Q: What does r2SCAN meta-GGA give for a free-standing 1.75 nm thick (110) film of HfN (space group Fm-3m) (11 atomic layers, 300 K, current along [001]) (remark: not checked against measurements; magnetic here, unlike the bulk, perhaps spuriously)?
A: The G_ball/W is 19.6 G₀/nm, the area-normalized ballistic conductance is 0.866 ×10¹⁵ S/m², the ballistic G/A as a fraction of the bulk value is 0.808, the fraction of bulk conductivity at the same constant scattering time is 0.692 and the majority-spin ballistic conductance fraction G_maj/(G_maj + G_min) is 51 %.